Computed values

We ran r2SCAN on La3Sb2Te (P-3m1, trigonal) and found that its ρab (phonon-limited, 300 K) is 24.98 micro-ohm cm, its c-axis ρe-ph at 300 K is 27.56 micro-ohm cm, its electron-phonon coupling constant λ is 0.199 and its electronic mean free path ℓ at 300 K is 11.39 nm.